substitutionally Al-doped MgZnO₂ (Pmc21), Al_Mg on 3.12% of the Mg sites, 6.6×10²⁰ cm⁻³ (non-SOC calculation, ordered alloy host at its undoped r2SCAN lattice constants, periodic neutral impurity array) was studied in r2SCAN (remark: not checked against measurements), where its scattering potential of the dopant for conduction electrons (product of cell volume and r.m.s. matrix element, wave vector change 0.56 Å⁻¹, 0.78 eV from the band edge) equals 56 eV Å³.